Ir(111)-(2×2) with 0.25 ML of O in fcc sites, Si atom (bonded to 2 F, and to O and Ir of the surface) of intact adsorbed SiF2, adsorption density 0.98 nm⁻² by RPBE ΔSCF on r²SCAN+rVV10 geometries (remark: not checked against measurements; a bond of the surface opens) => work-function-corrected Si 2p3/2 binding energy shift vs. Si with 2 bonded F neighbours in SiF2 vapour (Φ of the adsorbate-free surface added) -4.04 eV
W6 adsorbed on single-layer 1T-PtSe2, most favorable adsorption geometry found, cluster unreacted with the surface by HSE06+D3(BJ)//r²SCAN+rVV10 (remark: the same calculation in r2SCAN+rVV10 missed its lab check; a larger cell may hold a lower, longer shape; includes a reaction with the surface; rests on an intact structure that is metastable against reacting with the surface) => Eb/n relative to isolated adatoms (positive = attractive) -1.25 eV